Calculated properties

Calculations on PbTi16Ge7O48 (P222, #16) with HSE06 yield a calculated band gap in the presence of spin-orbit coupling of 4.26 eV, a density ρ of 2.60 g/cm3 and an energy above the lowest-energy combination of other phases of 71 meV atom⁻¹. With HSE06, we obtain for Bi12AuTa3O28 (P1) a calculated band gap in the presence of spin-orbit coupling of 1.82 eV, a density ρ of 9.35 g/cm3 and an energy above the lowest-energy combination of other phases of 51 meV atom⁻¹.